First-principles data

Q: What does r2SCAN give for a Zn atom (bonded to 4 O; 3.60 Å from the defect) at an O vacancy (charge +2; the missing O was bonded to 1 In and 2 Ga; nearest metals Ga at 1.9 Å, Ga at 2.0 Å, In at 2.4 Å, Ga at 3.3 Å and Ga at 3.5 Å) in reduced-density amorphous InGaZnO$_{4}$ (ρ = 4.75 g cm⁻³) (remark: not checked against measurements; a learned potential made the glass; without the cell's charged background, about 0.2 eV higher per unit of positive charge; with the core hole its sign may differ)?
A: The initial-state Zn 1s binding-energy shift (relative to its element's mean in the defect-free film) is 0.33 eV and the initial-state Zn 1s binding-energy shift (relative to the same atom without the defect) is 0.23 eV.